Simulation summary

At the r²SCAN level, Pt4Ge2As3Se3 (space group #4) shows a mass density of 10.29 g/cm^3, a decomposition energy ΔEd (compound minus competing phases) of 34 meV/atom, a crystal binding energy relative to isolated atoms of 4.43 eV/atom and a DOS at EF of 0.25 per eV per atom.

According to r²SCAN, Sn3GaNi4TaHf3 (space group #111) has a bulk modulus K of 147 GPa.

According to HSE06, PdCd20Se21 (space group #12) has a mass density of 6.88 g/cm^3 and a decomposition energy ΔEd (compound minus competing phases) of 163 meV/atom.

According to r2SCAN+rVV10, Cu3TlS2 (space group #12) has a mass density of 7.25 g/cm^3, a decomposition energy ΔEd (compound minus competing phases) of 8 meV/atom and a crystal binding energy relative to isolated atoms of 3.77 eV/atom.

According to r²SCAN, Al13Ti5Zr2 (space group #123) (remark: the magnetic order is undecided) has a magnetic moment of 0.1 μB per atom.

At the r²SCAN level, Ba3GeO5 (space group I4/mcm) shows an equilibrium crystal shape (ECS) elongation of 1.09, a flatness of the equilibrium crystal habit of 1, a Wulff area fraction of the main facet family of 40 %, a Wulff-averaged surface energy of 0.77 J/m², a ΔEf (5 nm particle) of -2.629 eV/atom and a Wulff crystal sphericity of 0.93.

According to r²SCAN, the (11-20) surface of Fe3Co2Al3 (space group R3m) (remark: on (11−20), O next to Al and Fe, H to Co and Fe) has a DFT-r2SCAN energy of side-by-side H2O dissociation products of -1.52 eV.

According to r²SCAN, Sn2MgF9 (space group #2) has a self-trapped hole (STH) binding energy of 1.34 eV and a depth of the hole polaron level of 2.71 eV.

At the RPBE level, the (112) facet of GaPdRhMn (space group #119) (slab: large) shows an energy of oxygen adsorption with the revised Perdew–Burke–Ernzerhof (RPBE) functional of 0.34 eV, a CO adsorption energy (RPBE) of -1.54 eV and a ΔE(*O) − ΔE(*CO) (GGA-RPBE) of 1.88 eV.

According to r2SCAN+U, VO2(M1) (space group P21/c) has a specific capacity Q at full Li insertion of 155 mAh/g.

According to r²SCAN, the (2-1-12) facet of Ti6CaC3O6 (space group #162) has a surface formation energy of 1.1 J/m².

According to r²SCAN, AlScLa2O6 (space group #148) has a magnetic moment of 0.0 μB per atom.

According to r²SCAN, the (021) surface of TlNiO3 (space group Pnma) has a vacuum work function of 6.0 eV.

At the r²SCAN level, LiBaMgAlSiN4 (space group I-4) shows a mass density of 4.18 g/cm^3 and a crystal binding energy relative to isolated atoms of 4.85 eV/atom.

According to the study of a defect (r2SCAN, against HSE06's band edges), interstitial H in Mg4Zn3O7 (space group I4/mmm) has a mid-gap defect formation energy in the most favourable chemical-potential limit of 1.74 eV.

At the r²SCAN level, TaCa3NaO6 (space group #167) shows a formation energy from the elements of -3.1 eV/atom.

According to r²SCAN, WFeSi (space group Ama2) has a maximum atomic magnetic moment μ_max of 1.57 μB, a magnetization of 0.00 T, an abs(P(EF)) of 0.00 % and an E(lowest non-FM order) − E(FM) of -8 meV per magnetic atom.

According to r2SCAN+U, CoNiO2 (space group #166) has a maximum atomic magnetic moment μ_max of 1.08 μB, a magnetization of 0.30 T, an abs(P(EF)) of 100 % and an E(lowest non-FM order) − E(FM) of 165 meV per magnetic atom.

At the r2SCAN, with a core hole level, UCs2O4 (space group #139) (element: O) shows an average O 1s binding energy (core-hole method) of 528.20 eV and a site-to-site spread in O 1s binding energy (max − min) of 0.52 eV.

According to r2SCAN+D4, Ge2Si5H2 (space group Cm) has an energy barrier for interlayer sliding of 0.77 meV/Å² and a sliding energy barrier (higher value if there are two interlayer gaps) of 0.77 meV/Å².

At the r2SCAN+rVV10 level, KNO3 (space group #59) shows a mass density of 2.57 g/cm^3, a decomposition energy ΔEd (compound minus competing phases) of 5 meV/atom and a crystal binding energy relative to isolated atoms of 3.96 eV/atom. As measured, KNO3 (Pnma) has a cohesive energy of 1804.1 kJ/mol (298 K). As measured, KNO3 (α, orthorhombic, G0_2, Pnma) has a density of 2.109 g/cm³.

According to r²SCAN, the (100) surface of Pb2ThHfS6 (space group P21/c) has a surface formation energy of 0.6 J/m².

At the r²SCAN level, ReB2 (space group R-3m) shows a magnetic moment of 0.0 μB per atom.

At the r2SCAN+rVV10 level, AgMgLaAs2 (space group #156) shows a bulk modulus K of 72 GPa.

According to r2SCAN+rVV10, ordered Zr1.5Ti1.5W2Se3S7 (space group #143) has a cell volume per atom of 21 Å^3/atom.

At the r2SCAN+U+rVV10 level, (VO)2(SO4)2·H2O (space group P-1) (remark: the magnetic order is undecided) shows a maximum atomic magnetic moment μ_max of 0.73 μB, a magnetization of 0.11 T and an E(lowest non-FM order) − E(FM) of 0.0 meV per magnetic atom.

At the HSE06 level, Sn3Mg2Se7S (space group #198) shows a theoretical direct band gap of 1.54 eV.

According to r²SCAN, BiCu15CdZn8Ge7S32 (space group P-4) has a magnetic moment of 0.0 μB per atom.

At the r²SCAN level, Mn2Ca5N6 (space group #6) shows a magnetic moment of 0.0 μB per atom.

According to r2SCAN+rVV10, InN (space group #136) has a bulk modulus K of 133 GPa. When InN (wurtzite, P63mc) is measured, the bulk modulus is 144 GPa (X-ray diffraction).

At the r²SCAN level, ZnNi4Sc (space group #216) shows a transport spin polarization (negative if minority spins dominate) of 0.00 %, a min. plasma freq. over all directions of 4.02 eV, a max. eigenvalue of the ωp tensor of 4.02 eV, a ρλ product of 11.5 10⁻¹⁶ Ω m², a (ρλ)_min (best transport axis) of 11.5 10⁻¹⁶ Ω m² and a ρ0λ along the worst transport axis of 11.5 10⁻¹⁶ Ω m².

According to r2SCAN+U, K18Ni10Sn11O40 (space group P1) has an elastic modulus (E) of 137 GPa.